Computed values

According to HSE06 hybrid DFT, Li3TaSSe3 (R3m) has a formation energy per atom of -1.20 eV per atom. At the r2SCAN+D4 level, BeZn3Se4 (P-43m) (remark: doubtful: it includes the strain energy of another functional's geometry) shows a formation energy per atom of -0.85 eV per atom. At the DFT (PBEsol) level, SnPb3 (R3m) shows a formation energy per atom of 0.25 eV per atom. According to r2SCAN+D3(BJ), YScO3 (Pnma) has a formation energy per atom of -3.92 eV per atom. According to DFT-LDA, Ca2AgSb (Fm-3m) has a formation energy per atom of -0.75 eV per atom. At the SCAN level, Nb4InZnC2 (P-6m2) shows a formation energy per atom of -0.49 eV per atom. At the DFT (PBEsol) level, Nb4AlC2As (P-6m2) shows a formation energy per atom of -0.65 eV per atom. According to optB88-vdW, ZnYSn2 (I4/mmm) (remark: doubtful: it includes the strain energy of another functional's geometry) has a formation energy per atom of -0.36 eV per atom. At the BEEF-vdW level, NaMgSb (F-43m) shows a formation energy per atom of -0.43 eV per atom. According to revTPSS, In2Ga5AlAs8 (P3m1) (remark: doubtful: it includes the strain energy of another functional's geometry) has a formation energy per atom of -0.26 eV per atom. According to r2SCAN+SOC, Cs2TlInTe2 (Pm) has a formation energy per atom of -0.76 eV per atom. According to r2SCAN meta-GGA, V2Nb2CN3 (Pmm2) has a formation energy per atom of -1.01 eV per atom. At the r2SCAN meta-GGA level, RbLi2YCl6 (R-3) shows a formation energy per atom of -2.36 eV per atom. At the HSE06 hybrid DFT level, Cu2MgSiTe4 (I-4) shows a formation energy per atom of -0.40 eV per atom. According to WC, BaCuSnGe2 (I4mm) (remark: doubtful: it includes the strain energy of another functional's geometry) has a formation energy per atom of -0.42 eV per atom. According to rSCAN, Pb3HgSTe3 (Pm) has a formation energy per atom of -0.35 eV per atom. At the OFR2 level, Na2HOBr (P21/m) shows a formation energy per atom of -1.51 eV per atom. According to DFT (PBEsol), InAlTe2 (I4/mcm) has a formation energy per atom of -0.34 eV per atom. At the HSE06 hybrid DFT level, MgSn8 (I4/mmm) shows a formation energy per atom of 0.12 eV per atom. According to r2SCAN+rVV10, Mg2HgI6 (C2/m) has a formation energy per atom of -1.18 eV per atom. According to DFT (PBEsol), CoWP2 (P63/mmc) has a formation energy per atom of -0.63 eV per atom. According to r2SCAN meta-GGA, Zr2AlN3 (Immm) has a formation energy per atom of -1.57 eV per atom. According to HSE06 hybrid DFT, BaCaZn (P4/mmm) (remark: doubtful: it includes the strain energy of another functional's geometry) has a formation energy per atom of -0.10 eV per atom. At the HSE06 hybrid DFT level, GaAl2As3 (P3m1) (remark: doubtful: it includes the strain energy of another functional's geometry) shows a formation energy per atom of -0.58 eV per atom.